bare Ru(0001) surface, reaction HfCl4 → HfCl3* + Cl* at a full inhibitor layer of isopropanol (bound by iPrOH → C3H7O* + ½ H2; 3.8 per nm²), lateral cell area: 1.57 nm²; r2SCAN+rVV10 (remark: the inhibitors move aside, over an unknown barrier); reacting Hf···Cl separation at the transition state 3.03 angstrom; reacting Hf···Ru separation at the transition state 2.63 angstrom; reacting Cl···Ru separation at the transition state 2.97 angstrom
gaseous NF2Cl, name: chlorodifluoroamine; ωB97M-V//ωB97X-D3(BJ); Cl 3p weight in the hole orbital created by vertical ionization 40 %; N 2p weight in the hole orbital created by vertical ionization 28 %; F 2p weight in the hole orbital created by vertical ionization 20 %; N 2s weight in the hole orbital created by vertical ionization 11 %; r_rms of the orbital vacated on vertical ionisation 1.5 angstrom
clean Si(001)-2×1, reaction SiH4(g) → SiH3* + H* (dissociative adsorption) at neighbouring atoms of two dimers in one row (bare Ge and bare Ge), 2.36 nm² cell; r2SCAN+rVV10 (remark: not checked against measurements; a state with two lone dangling bonds may have a lower, spin-polarized form); reaction energy from separated reactants to product -1.52 eV
reaction Rh(acac)(cod)* → Rh(cyclo[CH2CH2CHCHCH2CHCHCH])(acac)* + H* on Rh(111) precovered with 0.6 acac per nm², 1.57 nm² cell, acac: acetylacetonate, cod: 1,5-cyclooctadiene; rev-vdW-DF2 (remark: this method missed its lab check on clean surfaces' barriers); Ea from the adsorbed reactant 0.70 eV; transition-state level on the energy profile, with the gas-phase reactant as zero -1.96 eV; change in transition-state energy from the clean surface, with both energies relative to the gas -0.01 eV
amorphous In-Zn mixed oxide with a molar In-to-Zn ratio of 1:3, 54 Zn atoms, pristine, quenched model 2; DFT-r2SCAN (remark: not checked against measurements; a learned potential made the glass); atom-to-atom spread (1σ) of the initial-state Zn 1s shift 0.25 eV; most negative initial-state Zn 1s XPS chemical shift from the mean binding energy -0.51 eV; highest initial-state Zn 1s binding energy minus the mean for the same atoms 0.69 eV
180°-twisted MoSe2-on-WSe2 bilayer with eclipsed cations and staggered anions (AbA CbC), stacking read from the bottom up, capitals denote anions, lattice-matched by strain, electrostatically doped in a symmetric double-gate geometry, carrier temperature 300 K, ions clamped; rev-vdW-DF2 (remark: not checked against measurements); electronic free energy relative to AbA BaB stacking with 3×10¹³ electrons per cm² 25.95 meV per unit cell
beta-Ga2O3 (C2/m), Si on Ga's site next to a vacancy of Ga, charge -1, spin 1/2, on the Ga site with 4 O at a mean 1.84 Å and the Ga site with 4 O at a mean 1.84 Å, about Cs symmetry, nucleus: O with 3 Ga at 2.01 to 2.07 Å, with the most spin; r2SCAN on HSE06 geometries (remark: this charge is never the stable one); e²qQ/h for ¹⁷O -12.3 MHz; Voronoi atomic spin population ρ 0.779 electrons
AlCl3 adsorbed on a β-Si3N4(10-10) surface terminated with 4.5 NH2 nm⁻² and 4.5 NH nm⁻², adsorbed as the whole molecule, 0.76 per square nanometre; RPBE-D3//r2SCAN+rVV10 (remark: not checked against measurements); adsorption energy using one-half the total energy of free Al2Cl6 as the zero -1.85 eV